Simulation summary

Q: What does r2SCAN give for KBO2 (space group I-42d)?
A: The mean electronic relative permittivity is 2.927, the long-wavelength refractive index (mean over directions) is 1.711 and the birefringence (extraordinary less ordinary index) is -0.005.
Experimentally, KBO2 (R-3c) has a refractive index of 1.526 (at 589 nm, middle principal value).

Task: estimate the HSE06 result for Ba4CuZn (space group P4/mmm).
Answer: bulk modulus 14 GPa

Task: estimate the HSE06 result for Sb2Al3P5 (space group I-4m2) (P = 3 GPa).
Answer: density of states within about 0.2 eV of the Fermi level 0.111 states/eV per atom

Task: estimate the r2SCAN result for MgCd3Te2SSe (space group Pm).
Answer: hole mass (harmonic mean over directions) 0.354 m_e, highest zone-centre vibration of the computed cell 299.7 cm⁻¹ and energy of mixing from MgCd3S3Se and MgCd3Te3Se in the Pm structure 2.029 meV/atom